Simulation summary

(101) face of alpha-cristobalite SiO2 carrying 4.9 hydroxyls per square nanometre as single silanols, N atom (in C9H24HfN3; bonded to 2 C and Hf; one of 3 alike) of the adsorbed product of the step O-H* + Hf(NEtMe)4 → O-Hf(NEtMe)3* + HNEtMe, coverage 0.61 per nm²
functional: HSE06 ΔSCF on r²SCAN+rVV10 geometries
remark: not checked against measurements; the product may have lower forms
XPS chemical shift of N 1s referenced to N bonded to 2 C and one Hf in TEMAHf vapor: 0.17 eV

amorphous Si3N4 with areal densities of 4.3 × 10¹⁴ NH2/cm² and 4.3 × 10¹⁴ NH/cm², N atom (in C6H18HfN3; bonded to 2 C and Hf; N-C 1.45 Å, N-Hf 2.07 Å) of the adsorbed product of the step N-H* + Hf(NMe2)4 → N-Hf(NMe2)3* + HNMe2, coverage 0.86 per nm²
functional: HSE06 ΔSCF on r²SCAN+rVV10 geometries
remark: not checked against measurements; one small patch, and a learned potential made the glass; the surface is metastable, as it has a lower form; the product may have lower forms
N 1s XPS chemical shift vs. N bonded to 2 C and one Hf in gaseous tetrakis(dimethylamido)hafnium: -1.11 eV